Calculated properties

With LAK, we obtain for HfTaSnO₆ [Imm2] (remark: doubtful: it includes the strain energy of another functional's geometry) a formation energy per atom of -2.78 eV/atom.